DFT results

| compound | space group | theory | result |
|---|---|---|---|
| KPdPS4 | P42/mnm | HSE06 | computed direct band gap 2.64 eV; computed band gap in the presence of spin-orbit coupling 2.63 eV |
| K2ZrH6 | Ama2 | r²SCAN | electron DOS effective mass 4.2 mₑ; effective density of states for electrons at room temperature 2.1e+20 cm^-3; gap to the next-higher conduction band 0.00 eV; effective hole mass 1.8 mₑ; hole DOS mass m_dh 2.0 mₑ; effective density of states in the valence band at room temperature 7.3e+19 cm^-3 |
| NaZnPuO₅ | #15 | r²SCAN | electron effective mass at 8° from [101] 1.6 mₑ; electron effective mass m_e* along the b direction 4.7 mₑ; effective mass of electrons in the [101̄] direction 8.3 mₑ |
| Sc₆GaAs₂S₃ | #12 | r²SCAN | elastic stiffness C44 84.1 GPa; elastic stiffness C55 51.3 GPa; elastic stiffness C66 48.8 GPa; elastic stiffness C15 12.5 GPa; elastic stiffness C25 -8.6 GPa; elastic stiffness C35 -7.8 GPa |
| LiBa₃RuIrO₉ | #186 | r2SCAN shifted to the HSE06 gap | refractive index extrapolated to infinite wavelength 2.48; high-frequency relative permittivity 6.13; real refractive index (589 nm) 3.24; double refraction at long wavelengths 0.323; birefringence at 589 nm 1.361; energy at which direct absorption first reaches 1 per micrometre 1.80 eV |
| Y₆ZnS₅ | #12 | r²SCAN | elastic stiffness C44 72.3 GPa; elastic stiffness C55 71.0 GPa; elastic stiffness C66 54.5 GPa; elastic stiffness C15 -22.8 GPa; elastic stiffness C25 23.4 GPa; elastic stiffness C35 -0.1 GPa |
| CaNi₂Sn₂ | #12 | r²SCAN | Fermi-level density of states 0.56 per eV per atom |
| BaLaCu₂As₂ | #164 | r²SCAN | Fermi-level density of states 0.55 per eV per atom |
| Cs₂PdCl₄ | #123 | r2SCAN+rVV10 | per-atom electron population of the occupied Cs(5p) states 6.0; occupied Cs 5p band centre relative to the VBM -6.59 eV; per-atom electron population of the occupied Pd(4d) states 8.8; occupied Pd 4d band centre relative to the VBM -1.33 eV; per-atom electron population of the occupied Cl(3p) states 5.6; occupied Cl 3p band centre relative to the VBM -2.03 eV |
| C₁₀H₆Cu₃N₁₆O₄ | #14 | r2SCAN+rVV10 | per-atom electron population of the occupied N(2p) states 3.2; occupied N 2p band centre relative to the VBM -5.25 eV; per-atom electron population of the occupied H(1s) states 0.6; occupied H 1s band centre relative to the VBM -6.77 eV |
| Sr₂Pt | #225 | r²SCAN | Sr-4d N(E_F) per eV per Sr atom 0.086; Pt-5d N(E_F) per eV per Pt atom 0.017 |
| Ba2Ca2BiSbSe | I4mm | HSE06 | computed VBM–CBM gap 1.0 eV |